DFT results

With r²SCAN, we obtain for P on Si's site in ZrSiO4 in I41/amd (charge -1, Cs symmetry) an average distance between the defect P atom and 3 neighboring O atoms of 1.579 angstrom and a total spin magnetic moment of 0 Bohr magnetons.